Calculated properties

r2SCAN+rVV10 gives amorphous Se-Sb (41 at.% Sb, balance Se) (remark: a learned potential made the glass) a ⟨Z*⟩ of Sb of 3.04 e and a ⟨Z*⟩ of Se of -2.13 e.